cubic NbRhSb [F-43m] by PBEsol => formation energy from the elements -0.35 eV per atom
trigonal MgMn₂O₈ [P-3m1] by r²SCAN+D3(BJ) => cell volume per atom 13.4 Å^3/atom
(1 0 0)-oriented tetragonal NbNiSi₂ surface [P4/nmm], 3.5 Å thick film by r2SCAN => surface energy 2.22 J/m2
trigonal Ba₃SrTa₂O₉ [P-3m1], carbon atom occupying an oxygen lattice site (6-fold site), 3.7% C-doped by PBEsol (remark: doubtful: differences from other cells or methods may come from unequal k-meshes, smearings or other settings) => maximum local spin moment 1.110 Bohr magnetons
cubic Rh₇Ni [Fm-3m] by AM05 => mean density of states in a window of roughly ±0.4 eV centred on E_F 1.476 states/eV per atom, spin polarisation near the Fermi level -2.02 %, maximum local spin moment 0.774 Bohr magnetons
tetragonal NbRh [P4/mmm], hafnium atom occupying a niobium lattice site, substituted fraction x = 1/16 by PBEsol => mean density of states in a window of roughly ±0.4 eV centred on E_F 0.842 states/eV per atom
(1 0 0)-oriented orthorhombic MgSeO₃ surface [Pnma], 8.8 Å thick film by HSE06 => surface energy 0.58 J/m2
monoclinic W₂Mo₂P₅As₃ [Cm], neutral missing arsenic atom (next to 2 Mo, 1 P and 1 W), pure-element reservoirs, 36-atom supercell by PET-OMat-S (machine-learned potential) => formation energy E_f 2.14 eV